When an O vacancy near the interface of amorphous ZrO2 on amorphous Al2O3 (5.2 Å into the amorphous Al2O3 from interface 1, at a site bonded to 3 Al) is calculated with HISS (remark: one site in one model; a nearby site is lower; a lower state of another sort isn't counted; a lower structure may be missing; the same calculation in HSE06 missed its lab check), the defect level (+2/0) above E_V of a-ZrO2 is 3.20 eV.

When gaseous GeH2Me (name: dihydrido(methyl)germanium) is calculated with G0W0@ωB97X-D3(BJ)//ωB97X-D3(BJ) (remark: not checked against measurements), the binding energy of the occupied level numbered 1 from the HOMO, degenerate sets counted once is 8.3 eV, the binding energy of the occupied level numbered 2 from the HOMO, degenerate sets counted once is 11.4 eV, the binding energy of the occupied level numbered 3 from the HOMO, degenerate sets counted once is 11.7 eV, the binding energy of the occupied level numbered 4 from the HOMO, degenerate sets counted once is 11.9 eV, the binding energy of the occupied level numbered 5 from the HOMO, degenerate sets counted once is 12.2 eV and the binding energy of the occupied level numbered 6 from the HOMO, degenerate sets counted once is 14.6 eV.

When the gas-phase reaction AlMeCl2(OH2) → AlMeCl2 + H2O is calculated with a collision-limit estimate on r2SCAN-D4//PBE0-D3(BJ) (remark: not checked against measurements), the maximum possible log10 k∞ at 200 °C, k∞ in s⁻¹ is 6.5, the maximum possible log10 k∞ at 300 °C, k∞ in s⁻¹ is 8.4 and the maximum possible log10 k∞ at 400 °C, k∞ in s⁻¹ is 9.7.

When the reaction Al(CH3CH(CH2)CH3)3(g) + 1/3 [CuCl]3(g) → Cu(s) + Al(CH3CH(CH2)CH3)2Cl(g) + CH3C(CH2)CH3(g) + 1/2 H2(g) is calculated with ωB97M(2) with measured sublimation enthalpies (remark: the same calculation in ωB97M-V missed its lab check), the reaction enthalpy at 298 K is -0.43 eV.

We ran HSE on iron on the lanthanum site in A-lanthana (net spin 6 μB at charge +1 and 5 μB at charge 0) (remark: from an extrapolated curve; such values missed their lab check) and found that its lattice relaxation energy in charge state +1, starting from the relaxed structure of charge state 0 is 0.98 eV and its S (q = +1, from the q = 0 geometry) is 36.

When the reaction HfCp(NH)Cl2* → HfCpCl2* + NH* on Hf/N-terminated HfN(100) is calculated with harmonic transition-state theory on r2SCAN+rVV10//rev-vdW-DF2 (remark: the same calculation in rev-vdW-DF2 missed its lab check on barriers), the log10(k_f/s⁻¹) at 200 °C is -4.4, the log10(k_f/s⁻¹) at 300 °C is -1.4, the log10(k_f/s⁻¹) at 400 °C is 0.7 and the lg(k_rev/s⁻¹) at 300 °C, site-normalised, unit coverages is 9.3.

We ran r2SCAN ΔSCF on r2SCAN+rVV10 geometries on a surface Hf atom (bonded to 5 O, and to C of the adsorbate; 0.7 Å below the adsorbate-free surface's top heavy atom) beside intact adsorbed InMe3 on bare monoclinic HfO2(001) (coverage 0.95 per nm²) (remark: its lab check passed, but had no case like this; the surface is metastable, as it has a lower form; its calibration, in a metal, may not carry over; less sure for a transition metal in a compound) and found that its BE(Hf 4f7/2) relative to E_vac of the surface prior to adsorption (single-line experimental calibration) is 22.13 eV.

We ran rev-vdW-DF2 on the band of the O-H stretch of hydrogen-bonded OH bonded to Si (the higher in wavenumber of 2 such; one mode per cell) at the reacting site after the step O-H* + Hf(OiPr)4 → O-Hf(OiPr)3* + iPrOH on α-cristobalite SiO2(101) slab bearing 4.9 single silanols (≡Si-OH) per square nanometer of surface (1.6 nm² cell) (remark: such values missed their lab check in r2SCAN+rVV10; the product may have lower forms) and found that its harmonic frequency is 3307 cm^-1.

We ran binary-encounter-Bethe (BEB) theory on Hartree-Fock orbitals with an ωB97M-V threshold on gaseous GeMe2(NH2) (name: amidodimethylgermanium) (remark: this method missed its lab check) and found that its peak electron-impact total ionization cross section (TICS) is 12.1 Å².

We ran PBEsol on HSE06 geometries on a complex of fluorine on the carbon site and vanadium on the silicon site in 4H-silicon carbide (P63mc, No. 186) (4H polytype, charge 0, spin 1, on the hexagonal site of Si and the quasi-cubic site of C, about Cs symmetry, nucleus: Si with 4 C at 1.85 to 1.91 Å, 3.09 Å from the atom with the most spin, mean of 2 alike) and found that its local spin population from Voronoi analysis is 0.019 electrons.

When H interstitial at the As-core 90° Shockley partial dislocation in aluminum arsenide (F-43m, No. 216) (Burgers vector 1/6⟨112⟩, line along ⟨110⟩, glide plane (111), core structure: glide set, with the double-period reconstruction, one defect per 16.1 Å of line) is calculated with r²SCAN (remark: this method missed its lab check in Si; includes the potential of a charged line, which depends on the cell), the E_b to the dislocation (q = -1, E_b > 0 attractive) is 1.32 eV and the E_b to the dislocation (q = +1, E_b > 0 attractive) is 0.04 eV.

When an O atom (bonded to 1 In and 2 Ga; 3.35 Å from the defect) at interstitial H (charge +1; as a hydroxyl; nearest metals In at 2.6 Å, In at 2.6 Å, In at 2.6 Å, Zn at 2.7 Å and Zn at 3.0 Å) in melt-quenched amorphous InGaZnO4 (quench rate 3 K/ps) is calculated with r²SCAN (remark: not checked against measurements; a learned potential made the glass; without the cell's charged background, about 0.2 eV higher per unit of positive charge; with the core hole its sign may differ), the initial-state ΔBE(O 1s) vs. the O mean in the defect-free film is 0.22 eV and the initial-state chemical shift of the O 1s XPS binding energy from the same atom's defect-free value is -0.06 eV.

When CoCp(CO)2 adsorbed on bare β-Si3N4(0001) (coverage 0.67 per nm², intact) is calculated with r2SCAN+rVV10 (remark: the surface is metastable, as it has a lower form), the minimum Co-Si distance between adsorbate Co and surface Si is 2.19 angstrom, the minimum O-Si distance between adsorbate O and surface Si is 1.69 angstrom, the minimum C-N distance between adsorbate C and surface N is 1.34 angstrom, the largest C-O bond length change upon adsorption is 0.220 angstrom, the largest Co-C bond length change upon adsorption is 0.166 angstrom and the largest change in C-C bond length on adsorption is -0.014 angstrom.

When the bond-breaking step CH3CH(CH3)OH* → CH3CH(CH2)OH* + H* on iodine-precovered molybdenum (110), 5.3 I nm⁻² (1.12 nm² cell) is calculated with harmonic transition-state theory on RPBE//rev-vdW-DF2 (remark: the barrier may be too high, as the path starts above the reactants' lowest state; may be too fast, as any rise to the separated fragments isn't counted), the log10 of the reactive sticking probability at 300 °C, assuming no blocking by the layer is -21.0.

When the decomposition of Ni(CH2CHCH2)2* to Ni(CH2CHCH2)(CH2CHCH)* + H* over Ni/Si-terminated NiSi(111) in the presence of preadsorbed atomic chlorine (5.2 atoms/nm²) (1.16 nm² cell) is calculated with optB88-vdW//rev-vdW-DF2 (remark: the same calculation in rev-vdW-DF2 missed its lab check on clean surfaces' barriers; the barrier may be too high, as the path starts above the reactants' lowest state; the layer rearranges into a higher form than its reference, and a lower one may exist; the search may have missed a lower arrangement of the layer), the E_TS relative to the gas-phase reactant is -0.43 eV.

We ran RPBE-D3//r2SCAN+rVV10 on C2H4 adsorbed on a bare Cu2O(111) slab (coverage 0.81 per nm², intact) and found that its energy of adsorption, negative when adsorption is favorable is -1.39 eV.

When an ordered monolayer of the carboxylic acid C12H22O2 (R-COOH → RCOO* + ½ H2, R = undec-10-enyl) on clean ruthenium (0001) surface is calculated with BEEF-vdW on rev-vdW-DF2 geometries (remark: not checked against measurements; a small difference, which magnifies errors), the grafting energy per additional molecule between grafting densities of 3.97 and 4.54 nm⁻² (negative = favourable) is -0.9 eV and the grafting energy per additional molecule between grafting densities of 4.54 and 5.29 nm⁻² (negative = favourable) is -2.3 eV.

When an O atom (bonded to 1 In, 2 Ga and 1 Zn; to 1 In and 2 Ga without the defect; 3.97 Å from the defect) at an O vacancy holding two H (charge +2; as one H on metal and a hydroxyl; the missing O was bonded to 2 Ga and 1 Zn; nearest metals Ga at 1.7 Å, Zn at 2.1 Å, Ga at 2.9 Å, Ga at 3.1 Å and Zn at 3.3 Å) in amorphous 1:2:1 indium-gallium-zinc oxide is calculated with HSE06 on r2SCAN geometries (remark: such values missed their lab check; a learned potential made the glass; includes a lasting rearrangement of the glass), the ¹⁷O quadrupole coupling C_Q (eQV_zz/h) is -4.01 MHz.

We ran harmonic transition-state theory on rev-vdW-DF2 on SiCl3OCH(CH3)2(a) → CH3CH(CH3)O(a) + SiCl3(a), Ti5Si3(0001), Si/Ti termination (remark: this method missed its lab check on barriers; the program warned about an electronic state; only an estimate, as no saddle converged) and found that its log10(k_f/s⁻¹) at 200 °C is 3.4, its log10(k_f/s⁻¹) at 300 °C is 5.1, its log10(k_f/s⁻¹) at 400 °C is 6.3, its lg(k_rev/s⁻¹) at 300 °C, site-normalised, unit coverages is -12.3 and its base-10 logarithm of the reactive sticking coefficient at 300 °C is 0.0.

We ran rev-vdW-DF2 on CH3N(CH3)CH2C(CH3)O on Al-terminated Ni2Al3(10-11) and found that its ΔZPE of adsorption is 0.07 eV, its sum of net atomic Bader charges over the adsorbate is -1.64 e, its work function change upon adsorption at one adsorbate per 1.21 nm² is -0.42 eV and its harmonic ν_max of the adsorbate is 3038 cm^-1.

When monoclinic Ga2O3 (β phase, C2/m) with a substitutional V density of 6.3×10²⁰/cm³ (1.67% of the Ga lattice sites) (periodic array of neutral dopants, site beside 6 O, at the undoped r2SCAN lattice, no spin-orbit coupling) is calculated with r²SCAN (remark: not checked against measurements), the calculated band-centre energy of the second-lowest majority-spin gap-state band, referenced to the VBM is 2.28 eV, the calculated bottom of the second-lowest majority-spin impurity band in the gap above the valence band edge is 2.28 eV, the calculated E_top − E_VBM of the second-lowest majority-spin impurity band in the gap is 2.28 eV, the fractional occupancy of the second-lowest impurity band in the band gap, majority spin is 100 %, the share on V of the second-lowest majority-spin impurity band in the gap is 85 % and the percentage of the second-lowest-energy majority-spin dopant-induced gap band residing on atoms next to vanadium is 9 %.

When antipolar orthorhombic (Pbca) Hf0.5Zr0.5O2 doped with 12.5 cat.% Ti (clamped to the polar phase's (111) plane at 0% biaxial strain, in its own lowest orientation, one quasi-random Hf14Zr14Ti4O64 cell) is calculated with r²SCAN (remark: not checked against measurements), the energy above the polar Pca2_1 film is -2.0 meV per formula unit.

We ran G0W0@ωB97X-D3(BJ)//ωB97X-D3(BJ) on gaseous GeMe2(iPr) (name: isopropyldimethylgermanium) (remark: not checked against measurements) and found that its binding energy of the occupied level numbered 1 from the HOMO, degenerate sets counted once is 7.4 eV, its binding energy of the occupied level numbered 2 from the HOMO, degenerate sets counted once is 9.6 eV, its binding energy of the occupied level numbered 3 from the HOMO, degenerate sets counted once is 9.9 eV, its binding energy of the occupied level numbered 4 from the HOMO, degenerate sets counted once is 10.4 eV, its binding energy of the occupied level numbered 5 from the HOMO, degenerate sets counted once is 10.6 eV and its binding energy of the occupied level numbered 6 from the HOMO, degenerate sets counted once is 12.2 eV.

When an O atom (bonded to 1 In and 3 Zn; 2.74 Å from the defect) at an O vacancy holding one H (charge +1; as H on metal; the missing O was bonded to 1 In and 2 Zn; nearest metals Zn at 1.9 Å, In at 1.9 Å, Zn at 2.4 Å, In at 3.4 Å and In at 3.5 Å) in amorphous indium zinc oxide with an atomic In:Zn ratio of 2:1 is calculated with r²SCAN (remark: such values missed their lab check; a learned potential made the glass), the ¹⁷O quadrupole coupling C_Q (eQV_zz/h) is 3.89 MHz and the quadrupole asymmetry parameter η is 0.59.

When the surface reaction CF3_ads → CF2_ads + F_ads on single-crystal Pt(111) is calculated with harmonic transition-state theory on optB88-vdW//rev-vdW-DF2 (remark: the same calculation in rev-vdW-DF2 missed its lab check on barriers), the log10(k_f/s⁻¹) at 200 °C is 4.3, the log10(k_f/s⁻¹) at 300 °C is 5.8, the log10(k_f/s⁻¹) at 400 °C is 6.8 and the lg(k_rev/s⁻¹) at 300 °C, site-normalised, unit coverages is 11.3.

We ran rev-vdW-DF2 on AlH(CH3) adsorbed on an aluminum-terminated Al3Ti(110) slab precovered with 15.0 fluorine atoms per nm² (1.4 nm² cell) (remark: this method missed its lab check on clean surfaces; the surface itself rearranges; the layer has a lower arrangement that the search missed; may include a further rebuilding of the surface; it binds differently on the clean surface) and found that its change in adsorption energy relative to the clean surface (positive = weaker binding) is -0.07 eV.

We ran HSE on tin on the hafnium site in hafnon (hafnium orthosilicate) (charge +1, spin 1/2, about C1 symmetry, nucleus: Si with 4 O at 1.60 to 1.66 Å, 1.66 Å from the atom with the most spin) (remark: the isotropic part lacks core polarization) and found that its smallest-magnitude principal value of the ²⁹Si hyperfine tensor is 19.8 MHz, its intermediate-magnitude principal value of the ²⁹Si hyperfine tensor is 22.1 MHz and its largest-magnitude principal value of the ²⁹Si hyperfine tensor is 22.8 MHz.

We ran HSE on Cu on Zr's site in HfZrO4 (Cmmm) (with the pure elements as reservoirs) (remark: a hybrid suits this metal reservoir poorly; not checked against measurements) and found that its formation energy E_f of the defect with charge -2 for a Fermi level at the top of the valence band is 14.42 eV and its formation energy E_f of the defect with charge -3 for a Fermi level at the top of the valence band is 18.38 eV.

When gaseous Mo(NCMe)2 (name: bis(acetonitrile)molybdenum) is calculated with binary-encounter-Bethe (BEB) theory on Hartree-Fock orbitals with an ωB97M-V threshold (remark: not checked against measurements), the peak electron-impact total ionization cross section (TICS) is 17.4 Å² and the electron energy E_max at peak ionization cross section is 76 eV.

When B on N's site in h-BN (P63/mmc) (net spin 1 μB at charge -1 and 0 μB at charge -2) is calculated with HSE (remark: such energies were too low in their lab check), the vertical optical transition energy for electron ionization at q = -2 is 2.08 eV and the vertical emission energy for recombination of a valence band hole with the defect in charge state -2 is 3.46 eV.

When the aqueous Si(OH)F2-OSiH3 + OH⁻ reaction (Si–O cleavage, SiO2 cluster model) (4 further explicit waters, etchant at 1 mol/L, associative path) is calculated with DLPNO-CCSD(T)/CBS//B3LYP-D4 plus ωB97M-V/SMD solvation (remark: this method missed its lab check), the Gibbs free energy of association of the separated reactants into the reactant complex at 25 °C is -41.3 kJ mol⁻¹, the Gibbs free energy of the first transition state (Si-O bond formation and H transfer) relative to the separated reactants at 25 °C is 24.1 kJ mol⁻¹, the Gibbs free energy at 25 °C of adduct intermediate Int1 referenced to the infinitely separated reactants is 22.3 kJ mol⁻¹, the Gibbs free energy change from the separated reactants to the second intermediate, an adduct, at 25 °C is -52.1 kJ mol⁻¹, the relative Gibbs energy of TS3 (Si-O scission, 25 °C, separated reactants = 0) is 10.7 kJ mol⁻¹ and the G_rel of the product complex (25 °C, reference: infinitely separated reactants) is -29.0 kJ mol⁻¹.

When an O atom (bonded to 1 In and 3 Zn; 3.33 Å from the defect) at an O vacancy (charge 0; the missing O was bonded to 3 In and 2 Zn; nearest metals Zn at 1.6 Å, In at 1.9 Å, In at 2.4 Å, Zn at 2.4 Å and In at 2.7 Å) in amorphous indium zinc oxide with an atomic In:Zn ratio of 1:2 is calculated with r²SCAN (remark: such values missed their lab check; a learned potential made the glass; includes a lasting rearrangement of the glass), the ¹⁷O quadrupole coupling C_Q (eQV_zz/h) is -1.09 MHz and the quadrupole asymmetry parameter η is 0.55.